First-principles data

Calculations on an O atom (bonded to 2 In and 2 Zn; to 3 In and 1 Zn without the defect; 2.26 Å from the defect) at an O vacancy with one H 4.6 Å away (charge +1; as H on metal; the missing O was bonded to 1 In and 3 Zn; the metals nearest to the vacant site are Zn at 1.9 Å, Zn at 2.3 Å, In at 2.6 Å, Zn at 2.9 Å and Ga at 3.2 Å) in amorphous InGaZnO4 cooled from the melt at 270 K/ps with LAK on r2SCAN geometries (remark: such values missed their lab check; a learned potential made the glass; includes a lasting rearrangement of the glass) yield a nuclear quadrupole coupling constant C_Q of ¹⁷O of 2.56 MHz.